Computed values

Crystal  Space group  Functional  Remark  Compression modulus [GPa]
GaAlInAs$_3$  C222$_1$, orthorhombic  r²SCAN  -  68
Sn$_2$GeSi$_7$C$_2$  Cm, monoclinic  PET-OMat-S (machine-learned potential)  -  85
KRb3Ni2O4  Amm2  PBE  -  25
Sn5SiGe6  P3m1  rev-vdW-DF2  -  45
Sn$_4$Au$_4$La$_3$  Immm, orthorhombic  PET-MAD-S 1.6 (machine-learned potential)  -  72
In$_4$SbAsP$_2$  P$\bar{4}$2m, tetragonal  PBE  -  49
ZnSiN$_2$ (zinc silicon nitride)  R3m, rhombohedral  PBE  -  168
Zr$_3$Hf$_3$C$_2$N$_4$  Amm2, orthorhombic  PET-MAD-S 1.6 (machine-learned potential)  -  210
HfTaC2  P4/mmm  PBEsol  -  301
Zr4NiPd3Sn4  P-43m  PET-OMat-S (machine-learned potential)  -  117
CdAs$_2$ (cadmium diarsenide)  I4$_1$22, tetragonal  PET-OMat-S+D3(BJ) (machine-learned potential)  -  41
YScNb2O8  P2  SevenNet-0 (machine-learned potential)  doubtful: the cell is unstable against strain in DFT  128
HfMgB$_4$  Pmmm, orthorhombic  PET-OMAD-S (machine-learned potential)  -  195
Zn$_4$Cd$_2$Se$_3$Te$_3$  P3m1, trigonal  PBEsol  -  52
In3Sb3SeTe2S6  Cm  MACE-MPA-0+D3(BJ) (machine-learned potential)  -  34
Ni$_2$PtPdIr$_4$Si$_8$  Cm, monoclinic  SevenNet-l3i5 (machine-learned potential)  -  163